DFT results

Q: What does DFT (r2SCAN) give for a Si dangling bond (backed by three N) near the interface of SiO2 on Si3N4 (6.8 Å into the amorphous Si3N4 from interface 1, Fermi level at the VBM of amorphous Si3N4, against H2 molecules) (remark: one site in one model; not checked against measurements)?
A: The formation energy from the H-passivated site (charge +1) is -1.46 eV.

Q: What does harmonic transition-state theory on optB88-vdW//rev-vdW-DF2 give for the reaction CO2* → CO* + O* on Si-terminated NbSi2(10-12) (remark: the same calculation in rev-vdW-DF2 missed its lab check on barriers)?
A: The log10 of the reaction probability per collision from the gas (300 °C) is -0.1.

Task: estimate the r2SCAN + T-matrix and Boltzmann transport result for a Li interstitial defect (Li_{i}) in MgO (charge +1, no free-carrier scattering, 1e20 defects/cm³) (remark: this method missed its lab check on dopants that give free carriers; the defect's scattering is probably a little low).
Answer: lattice thermal conductivity at 300 K (with only the defect's force-constant change, as if it had no mass) 42.8 W/(m K)

Q: What does DFT (r2SCAN) give for a Ga atom (bonded to 4 O; 3.46 Å from the defect) at an O vacancy (charge +2; the missing O was bonded to 1 In, 1 Ga and 1 Zn; nearest metals Zn at 1.9 Å, In at 2.2 Å, Ga at 2.5 Å, Ga at 3.2 Å and Ga at 3.3 Å) in amorphous InGaZnO4 of low density (4.75 g/cm³) (remark: not checked against measurements; a learned potential made the glass; without the cell's charged background, about 0.2 eV higher per unit of positive charge; with the core hole its sign may differ)?
A: The initial-state Ga 1s binding-energy shift (relative to its element's mean in the defect-free film) is -0.12 eV and the initial-state Ga 1s binding-energy shift (relative to the same atom without the defect) is 0.19 eV.

Task: estimate the harmonic transition-state theory on rev-vdW-DF2 result for MoOCl4* + SiH3* → MoOCl3* + SiH3Cl* on tetragonal MoSi2(112) (Si termination) (remark: this method missed its lab check on barriers; the path may rise further; only an estimate, as no saddle converged).
Answer: log10 of the backward rate constant in s⁻¹ (300 °C, per site at unit coverages) 5.6

Q: What does DD-r2SCAN give for a Pd-on-Si substitution (Pd_{Si}) in β-Si3N4 in P63/m, hexagonal (net spin 2 μB at charge 0 and 3 μB at charge -1) (remark: the spin is unsure; such values missed their lab check)?
A: The emission width at 0 K (electron capture at charge 0) is 0.53 eV and the emission width at 0 K (hole capture at charge -1) is 0.46 eV.

Q: What does r2SCAN on HSE06 geometries give for a Mg-on-Ti substitution (Mg_{Ti}) in rutile TiO2 (charge -1, spin 1/2, about Cs symmetry, nucleus: Ti with 6 O at 1.84 to 2.08 Å, 2.08 Å from the atom with the most spin) (remark: this charge is never the stable one)?
A: The quadrupole coupling eQVzz/h of ⁴⁷Ti is -20.2 MHz and the net spin on the atom (in its Voronoi cell) is -0.021 electrons.

Task: estimate the a collision-limit estimate on ωB97M(2)//PBE0-D3(BJ) result for the gas-phase reaction Si(tBu)(NMe2)3 → Si(NMe2)3 + tBu (remark: not checked against measurements).
Answer: log10 of an upper bound on the high-pressure rate constant in s⁻¹ (200 °C) -16.0, log10 of an upper bound on the high-pressure rate constant in s⁻¹ (300 °C) -9.5 and log10 of an upper bound on the high-pressure rate constant in s⁻¹ (400 °C) -5.0